Cs2ScV3F12 (space group R-3m, #166) was studied in DFT (r2SCAN), where its mean spins with what they induce (V) equals 2.67 μB.
alpha-TiPd was studied in DFT (r2SCAN), where its mean spins with what they induce (Ti) equals 0.92 μB.
Within r2SCAN+U, Li2FeGaO4 (space group P2/m, #10) is found to have a mean spins with what they induce (Fe) of 5 μB.
NiPdUO6 (space group P4_2nm, #102) was studied in r2SCAN+U, where its mean spins with what they induce (Ni) equals 2 μB.
InRuO4 (space group P2/c, #13) was studied in DFT (r2SCAN), where its mean spins with what they induce (Ru) equals 2.76 μB.
CaVRh2 (space group P4/mmm, #123) was studied in DFT (r2SCAN), where its mean spins with what they induce (V) equals 0.78 μB.
Within r2SCAN+U, Ba3MnMo2O9 (space group C2) is found to have a mean spins with what they induce (Mn) of 5 μB and a mean spins with what they induce (Mo) of 1 μB.
Within DFT (r2SCAN), Na4CrIr3S8 (space group R-3m) is found to have a mean spins with what they induce (Cr) of 3 μB.
ZnFeF4 (space group Cmmm, #65) was studied in r2SCAN+U, where its mean spins with what they induce (Fe) equals 4 μB.
Within DFT (r2SCAN), double perovskite La2NiMnO6 (space group P2_1/c, #14) is found to have a mean spins with what they induce (Ni) of 1.82 μB and a mean spins with what they induce (Mn) of 3.16 μB.
Within DFT (r2SCAN), GdCrOS2 (space group C2/m, #12) is found to have a mean spins with what they induce (Gd) of 7 μB.
Within r2SCAN+rVV10, Cs2NaCuCl6 (space group Fm-3m, #225) is found to have a mean spins with what they induce (Cu) of 2 μB.